Calculations on antisite indium on the arsenic sublattice (In(As)) in CuAu-type In0.5Ga0.5As (In and Ga in alternate (001) planes (the real alloy is mostly random), charge 0, atom: As with 2 Ga at 2.51 Å and 2 In at 2.69 to 2.74 Å, 3.9 Å from the defect) with HSE06 ΔSCF on r2SCAN geometries (remark: such values missed their lab check; one k-point can split like atoms by about 0.3 eV) yield a ΔBE(As 3d) vs. defect-free bulk of 0.14 eV.